{"formula": "rock-salt VN", "sg": "Fm-3m", "xc": "GGA-PBEsol", "density of states within about 0.4 eV of the Fermi level [states/eV per atom]": 0.799}
{"formula": "As2SbSn", "sg": "R3m", "xc": "r²SCAN", "density of states within about 0.4 eV of the Fermi level [states/eV per atom]": 0.398}
{"formula": "Sc4Ru2NiGa", "sg": "R-3m", "case": "neutral Sc-on-Ni antisite, 32-atom cell", "xc": "HSE03", "density of states within about 0.4 eV of the Fermi level [states/eV per atom]": 0.448}
{"formula": "BGe3V5", "sg": "P63/mcm", "case": "lead at the germanium position (Pb_Ge), dopant: Pb, 16.7%", "xc": "r²SCAN", "density of states within about 0.4 eV of the Fermi level [states/eV per atom]": 0.729}
{"formula": "CoRu3V4", "sg": "P4/mmm", "xc": "vdW-DF2", "density of states within about 0.4 eV of the Fermi level [states/eV per atom]": 1.547, "spin polarisation near the Fermi level [%]": 0.07, "largest spin moment on one atom [μB]": 1.157}
{"formula": "Hf2MoSi2", "sg": "P4/mbm", "xc": "LDA", "density of states within about 0.4 eV of the Fermi level [states/eV per atom]": 0.385}
{"formula": "Al3Au2Y", "sg": "P6/mmm", "case": "neutral native gold interstitial (Au_i), 54 atoms per supercell", "xc": "vdW-DF2", "remark": "doubtful", "density of states within about 0.4 eV of the Fermi level [states/eV per atom]": 0.289}
{"formula": "B2IrN2NiY2", "sg": "P-4m2", "case": "neutral native yttrium interstitial (Y_i), 32 atoms per supercell", "xc": "LDA", "density of states within about 0.4 eV of the Fermi level [states/eV per atom]": 0.300}
{"formula": "Au3In2Pt", "sg": "C2/m", "xc": "GGA-PBEsol", "density of states within about 0.4 eV of the Fermi level [states/eV per atom]": 0.338}
{"formula": "Nb3WMo4", "sg": "P4/mmm", "xc": "BEEF-vdW", "density of states within about 0.4 eV of the Fermi level [states/eV per atom]": 0.602}
{"formula": "Al2La3", "sg": "P4/mbm", "case": "calcium at the lanthanum position (CaLa) (6-fold site), 1/18 substitution", "xc": "HSE06", "density of states within about 0.4 eV of the Fermi level [states/eV per atom]": 0.900}
{"formula": "K2O6RuSc", "sg": "Fm-3m", "case": "strontium at the potassium position (SrK), 1/8 substitution", "xc": "GGA-PBEsol", "density of states within about 0.4 eV of the Fermi level [states/eV per atom]": 0.434}
{"formula": "Al8Mo2TaTi", "sg": "Imm2", "xc": "BLYP", "density of states within about 0.4 eV of the Fermi level [states/eV per atom]": 0.620}
{"formula": "Sc3Cu7Zn2", "sg": "C2/m", "xc": "HISS", "density of states within about 0.4 eV of the Fermi level [states/eV per atom]": 0.467}
{"formula": "Sc4CdGa11", "sg": "P4/mmm", "case": "middle pair", "xc": "HSEsol", "density of states within about 0.4 eV of the Fermi level [states/eV per atom]": 0.290}
{"formula": "CaCo2GeSi", "sg": "I4mm", "xc": "r2SCAN+rVV10", "density of states within about 0.4 eV of the Fermi level [states/eV per atom]": 0.436}
{"formula": "CrMnSiV", "sg": "F-43m", "case": "neutral chromium vacancy (Vac_Cr), 32 atoms per supercell", "xc": "r²SCAN", "remark": "doubtful", "density of states within about 0.4 eV of the Fermi level [states/eV per atom]": 0.431, "spin polarisation near the Fermi level [%]": -94.12, "net spin moment of the cell [μB]": 16, "largest spin moment on one atom [μB]": 2.025}
{"formula": "B4Ir5La2", "sg": "Fmmm", "xc": "GGA-PBEsol", "density of states within about 0.4 eV of the Fermi level [states/eV per atom]": 0.274}
{"formula": "Ga3S4", "sg": "I41/amd", "case": "Cd substituting for Ga (4-fold site), 1 in 12", "xc": "r²SCAN", "density of states within about 0.4 eV of the Fermi level [states/eV per atom]": 0.227}
{"formula": "Ti2NbMo5", "sg": "I4/mmm", "xc": "r²SCAN", "density of states within about 0.4 eV of the Fermi level [states/eV per atom]": 0.988}
{"formula": "Ag2Cu5Ni", "sg": "Pmmm", "xc": "r²SCAN", "density of states within about 0.4 eV of the Fermi level [states/eV per atom]": 0.417}
{"formula": "NiPtRhW", "sg": "I-4m2", "case": "zinc at the platinum position (ZnPt), 1/8 substitution", "xc": "r²SCAN", "density of states within about 0.4 eV of the Fermi level [states/eV per atom]": 0.652}
{"formula": "Ni3Ti-type Pd3Ti", "xc": "vdW-DF-cx", "density of states within about 0.4 eV of the Fermi level [states/eV per atom]": 0.527}
{"formula": "LaMgNi2P2", "sg": "P-3m1", "case": "lithium at the magnesium position (LiMg), 1/4 substitution", "xc": "HSE06", "density of states within about 0.4 eV of the Fermi level [states/eV per atom]": 0.328}
{"formula": "CaNb3O8", "sg": "Cm", "xc": "r²SCAN", "density of states within about 0.4 eV of the Fermi level [states/eV per atom]": 0.247}
{"formula": "NbRh3", "sg": "Pm-3m", "case": "Pd substituting for Rh, 4.17% Pd", "xc": "r²SCAN", "density of states within about 0.4 eV of the Fermi level [states/eV per atom]": 0.616}
{"formula": "AlGePt4Sc2", "sg": "Amm2", "case": "iridium at the platinum position (IrPt) (next to 1 Al, 2 Ge, 4 Pt and 4 Sc), 1/12 substitution", "xc": "r²SCAN", "density of states within about 0.4 eV of the Fermi level [states/eV per atom]": 0.331}
{"formula": "ZrCuGe2", "sg": "P4/nmm", "case": "Si substituting for Ge (4-fold site), 1 in 16", "xc": "LDA", "density of states within about 0.4 eV of the Fermi level [states/eV per atom]": 0.387}
{"formula": "TiV2", "sg": "Fd-3m", "case": "Nb substituting for Ti, 1 in 8", "xc": "SCAN", "density of states within about 0.4 eV of the Fermi level [states/eV per atom]": 2.011}
{"formula": "SrNi4O8", "sg": "R-3m", "case": "N substituting for Ni (site 1 of 2), 25% N", "xc": "optB88-vdW", "density of states within about 0.4 eV of the Fermi level [states/eV per atom]": 0.398, "spin polarisation near the Fermi level [%]": 34.62, "net spin moment of the cell [μB]": 3.006, "largest spin moment on one atom [μB]": 1.600}
{"formula": "Co9MnV2", "sg": "P4/mmm", "xc": "r²SCAN", "remark": "doubtful", "density of states within about 0.4 eV of the Fermi level [states/eV per atom]": 0.824, "spin polarisation near the Fermi level [%]": -64.85, "largest spin moment on one atom [μB]": 3.586}
{"formula": "ordered Sn0.25Si1.75C", "sg": "Cm", "xc": "WC", "density of states within about 0.4 eV of the Fermi level [states/eV per atom]": 0.242}